Computed values

At the DFT-r2SCAN level, Ba2Ge4Pd5 [Cmce, No. 64] shows a single-crystal elastic constant C11 of 110 GPa, a single-crystal elastic constant C12 of 53.0 GPa, a single-crystal elastic constant C13 of 60.7 GPa, a single-crystal elastic constant C22 of 162 GPa, a single-crystal elastic constant C23 of 73.8 GPa and a single-crystal elastic constant C33 of 121 GPa. According to DFT-r2SCAN, NiPd4W [C2/c, No. 15] has a Bader partial charge averaged over W sites of 1.08 e, a Bader partial charge averaged over Ni sites of 0.14 e and a Bader partial charge averaged over Pd sites of -0.31 e.